First-principles data

amorphous Si3N4 with 4.3 NH2 and 4.3 NH per nm², reaction N-[C4H8O]* + HfCp(NMe2)3 → N-Hf(C5H5)(NMe2)2* + [C4H8O]NMe2* (HfCp(NMe2)3 = (cyclopentadienyl)tris(dimethylamido)hafnium) at a full inhibitor layer of butanal (bound by butanal → C4H8O*; 0.9 per nm²), 1.16 nm² cell, gas at 10 Pa by transition-state theory on r2SCAN+rVV10 (remark: not checked against measurements; a structure isn't fully relaxed; from a constrained structure, not a true saddle; its edge-sharing tetrahedra may be unusually reactive; one patch of a glass that a learned potential made; the slab has a lower form; with estimated vibrations) => log10 of the frequency factor for reaction of the adsorbed molecule in s⁻¹ at 250 °C 11.1, log10[k(250 °C)/s⁻¹] for the adsorbed precursor state reacting -43.2
methyl-terminated amorphous SiO2 with residual OH (2.8 Si-CH3 and 1.4 OH per nm²), a model of SiOCH, reaction O-H* + Ru(tmm)(CO)3 → O-Ru(CO)3(tmm·H)* (Ru(tmm)(CO)3 = tricarbonyl(trimethylenemethane)ruthenium) at a full inhibitor layer of (dimethylamino)dimethyl(3,3,3-trifluoropropyl)silane (bound by SiMe2(C2H4CF3)(NMe2) + H* → SiC5H10F3* + C2H7N; 0.7 per nm²), 1.45 nm² cell, gas at 10 Pa by transition-state theory on r2SCAN+rVV10 (remark: not checked against measurements; an unconfirmed saddle; one patch of a glass that a learned potential made; the slab may have a lower form; with estimated vibrations) => log10 of the frequency factor for reaction of the adsorbed molecule in s⁻¹ at 250 °C 13.1, log10[k(250 °C)/s⁻¹] for the adsorbed precursor state reacting -6.6
bare Ru(0001) surface, reaction [C2H5S]* + Ru(EtCp)2 → EtCp* + [C2H5S]Ru(EtCp) (Ru(EtCp)2 = bis(ethylcyclopentadienyl)ruthenium) at a full inhibitor layer of diethyl sulfide (bound by Et2S → C2H5S* + C2H5*; 2.5 per nm²), 1.57 nm² cell, gas at 10 Pa by transition-state theory on r2SCAN+rVV10 (remark: not checked against measurements; from a constrained structure, not a true saddle; with estimated vibrations) => log10 of the frequency factor for reaction of the adsorbed molecule in s⁻¹ at 250 °C 12.8, log10[k(250 °C)/s⁻¹] for the adsorbed precursor state reacting -7.1
bare Mo(110), reaction Ru(tmm)(CO)3 → Ru(tmm)(CO)2* + CO* (Ru(tmm)(CO)3 = tricarbonyl(trimethylenemethane)ruthenium) at a full inhibitor layer of butylphosphonic acid (bound by BuPO3H2 → PC4H10O3* + ½ H2; 5.9 per nm²), 1.54 nm² cell, gas at 10 Pa by transition-state theory on r2SCAN+rVV10 (remark: not checked against measurements; a surface atom is drawn up, over an unknown barrier; from a constrained structure, not a true saddle; its electronic state is in doubt; the inhibitors move aside, over an unknown barrier; with estimated vibrations) => log10 of the frequency factor for reaction of the adsorbed molecule in s⁻¹ at 250 °C 10.8, log10[k(250 °C)/s⁻¹] for the adsorbed precursor state reacting -83.3
bare W(110), reaction [C2H3O2]* + HfCp(NMe2)3 → NMe2* + [C2H3O2]Hf(C5H5)(NMe2)2* (HfCp(NMe2)3 = (cyclopentadienyl)tris(dimethylamido)hafnium) at a full inhibitor layer of acetic acid (bound by AcOH → C2H3O2* + ½ H2; 7.4 per nm²), less one molecule per cell,, 1.48 nm² cell, gas at 10 Pa by transition-state theory on r2SCAN+rVV10 (remark: not checked against measurements; from a constrained structure, not a true saddle; with estimated vibrations) => log10 of the frequency factor for reaction of the adsorbed molecule in s⁻¹ at 250 °C 8.2, log10[k(250 °C)/s⁻¹] for the adsorbed precursor state reacting -51.4
bare (100) face of TiN, reaction Ru(tmm)(CO)3 → Ru(tmm)(CO)2* + CO* (Ru(tmm)(CO)3 = tricarbonyl(trimethylenemethane)ruthenium) at a full inhibitor layer of hexanethiol (bound by HexSH → C6H13S* + ½ H2; 5.6 per nm²), 1.78 nm² cell, gas at 10 Pa by transition-state theory on r2SCAN+rVV10 (remark: not checked against measurements; from a constrained structure, not a true saddle; its electronic state is in doubt; other bonds change too; with estimated vibrations) => log10 of the frequency factor for reaction of the adsorbed molecule in s⁻¹ at 250 °C 11.3, log10[k(250 °C)/s⁻¹] for the adsorbed precursor state reacting -57.5
amorphous Al2O3 with 7.2 OH/nm², reaction MoO2Br2 → MoO2Br* + Br* at a full inhibitor layer of bis(dimethylamino)dimethylsilane (bound by SiMe2(NMe2)2 + H* → SiC4H12N* + C2H7N; 1.8 per nm²), less one molecule per cell,, 1.11 nm² cell, gas at 10 Pa by transition-state theory on r2SCAN+rVV10 (remark: not checked against measurements; one patch of a glass that a learned potential made; the slab has a lower form; with estimated vibrations) => log10 of the frequency factor for reaction of the adsorbed molecule in s⁻¹ at 400 °C 13.7, log10[k(400 °C)/s⁻¹] for the adsorbed precursor state reacting 3.5
bare Cu(111) surface, reaction [C3H7Cl2Si]* + HfCp(NMe2)3 → NMe2* + [C3H7Cl2Si]Hf(C5H5)(NMe2)2* (HfCp(NMe2)3 = (cyclopentadienyl)tris(dimethylamido)hafnium) at a full inhibitor layer of trichloro(propyl)silane (bound by Si(nPr)Cl3 → SiC3H7Cl2* + Cl*; 2.0 per nm²), 1.48 nm² cell, gas at 10 Pa by transition-state theory on r2SCAN+rVV10 (remark: not checked against measurements; an unconfirmed saddle; with estimated vibrations) => log10 of the frequency factor for reaction of the adsorbed molecule in s⁻¹ at 250 °C 12.7, log10[k(250 °C)/s⁻¹] for the adsorbed precursor state reacting -2.0
amorphous HfO2 with 6.7 OH/nm², reaction O-[C3H9Si]* + Hf(NMe2)4 → O-Hf(NMe2)3* + [C3H9Si]NMe2 (Hf(NMe2)4 = tetrakis(dimethylamido)hafnium) at a full inhibitor layer of hexamethyldisilazane (bound by SiMe3(NHSiMe3) + H* → SiC3H9* + SiC3H11N; 2.5 per nm²), 1.19 nm² cell, gas at 10 Pa by transition-state theory on r2SCAN+rVV10 (remark: not checked against measurements; an unconfirmed saddle; one patch of a glass that a learned potential made; other bonds change too; with estimated vibrations) => log10 of the frequency factor for reaction of the adsorbed molecule in s⁻¹ at 250 °C 7.2, log10[k(250 °C)/s⁻¹] for the adsorbed precursor state reacting -9.4
amorphous TiO2 with 4.1 OH/nm², reaction O-H* + MoO2Cl2 → O-MoOCl2(OH)*, 1.46 nm² cell, gas at 10 Pa by transition-state theory on r2SCAN+rVV10 (remark: this method missed its lab check on sticking probabilities; a lower path may exist; one patch of a glass that a learned potential made; with estimated vibrations) => log10 of the frequency factor for reaction of the adsorbed molecule in s⁻¹ at 250 °C 13.5, log10[k(250 °C)/s⁻¹] for the adsorbed precursor state reacting 1.5
amorphous MoO3 with 4.1 OH per nm² (a model of molybdenum's native oxide), reaction MoCl5 → MoCl4* + Cl* at a full inhibitor layer of 3-hexyne (bound by hexyne + H* → C6H11*; 2.7 per nm²), less one molecule per cell,, 1.46 nm² cell, gas at 10 Pa by transition-state theory on r2SCAN+rVV10 (remark: not checked against measurements; one patch of a glass that a learned potential made; the top may be a constrained point on the way into the layer; with estimated vibrations) => log10 of the frequency factor for reaction of the adsorbed molecule in s⁻¹ at 400 °C 13.2, log10[k(400 °C)/s⁻¹] for the adsorbed precursor state reacting 10.3